[PBEsol] cubic TiPd2Hg (Fm-3m), with the lattice vectors of TiPd2Zn: mean distance to the nearest neighbour = 2.658 Å, mean distance from the Hg site to its 8 nearest neighbours = 2.658 Å
[PBE] Hf3MoN2 (Cc), on the lattice of Hf3ZrN2: mean distance to the nearest neighbour = 2.234 Å, mean distance from the Mo site to its 3 nearest neighbours = 2.233 Å
[PBEsol] Hf3S2Se2Te2, atomically thin sheet, under an in-plane biaxial strain of -1%: mean distance to the nearest neighbour = 2.606 Å, height between the outermost atoms = 3.901 Å, shortest distance from Te to its first shell of neighbours = 2.860 Å, longest distance from Te to its first shell of neighbours = 2.883 Å
[PBEsol] tetragonal LaSiGeTaO8 (I-4m2), +1.5% biaxial strain in (100), no Poisson relaxation: mean distance to the nearest neighbour = 1.814 Å, shortest distance from O to its first shell of neighbours = 1.681 Å, longest distance from O to its first shell of neighbours = 1.783 Å
[PBEsol] cubic Cs2VPbCl6 (Fm-3m), with the lattice vectors of Cs2VPbBr6: mean distance to the nearest neighbour = 2.870 Å, mean distance from the Cl site to its first shell of neighbours = 2.555 Å
[PBE+D3(BJ)] ordered MoNbSe1.5Te2.5, atomically thin sheet: mean distance to the nearest neighbour = 2.680 Å, height between the outermost atoms = 10.57 Å, lattice constant a = 3.359 Å, lattice constant b = 6.321 Å, mean distance from the Nb site to its 8 nearest neighbours = 2.790 Å
[PBE+D3(BJ)] NbReS2Se2 (R3m), +3% biaxial strain in the (0001) plane, other dimensions held: mean distance to the nearest neighbour = 2.487 Å, shortest distance from S to its first shell of neighbours = 2.415 Å, longest distance from S to its first shell of neighbours = 2.476 Å
[rVV10] hexagonal NbMoTe4 (P-6m2), -4.5% [11-20] uniaxial strain, lateral dimensions fixed: mean distance to the nearest neighbour = 2.777 Å, shortest distance from Nb to its first shell of neighbours = 2.805 Å, longest distance from Nb to its first shell of neighbours = 2.827 Å
[r2SCAN+rVV10] Nb2WMoS8 (Pmm2), +3% biaxial strain in the (010) plane, other dimensions held: mean distance to the nearest neighbour = 2.462 Å, shortest distance from Mo to its first shell of neighbours = 2.453 Å, longest distance from Mo to its first shell of neighbours = 2.467 Å
[PBEsol] GeBi2Te4, sheet, +3% biaxial strain in its plane: mean distance to the nearest neighbour = 3.037 Å, height between the outermost atoms = 10.61 Å, shortest distance from Ge to its first shell of neighbours = 3.011 Å, longest distance from Ge to its first shell of neighbours = 3.011 Å
[PBEsol] W2MoS4Se2, atomically thin sheet, under an in-plane biaxial strain of +3%: mean distance to the nearest neighbour = 2.441 Å, height between the outermost atoms = 3.232 Å, shortest distance from W to its first shell of neighbours = 2.410 Å, longest distance from W to its first shell of neighbours = 2.536 Å
[r2SCAN] NbRh (Pmma), +1.5% shear strain between [010] and [100]: mean distance to the nearest neighbour = 2.724 Å, shortest distance from Nb to its first shell of neighbours = 2.724 Å, longest distance from Nb to its first shell of neighbours = 3.011 Å